According to GGA-PBEsol, Sc7BiTe2Se2 (No. 1) (close pair) has a minimum distance between the two bismuth atoms of 4.199 angstrom.
According to r²SCAN, Mg7BiTe8 (Cm) (close pair) has a minimum distance between the two bismuth atoms of 5.936 angstrom.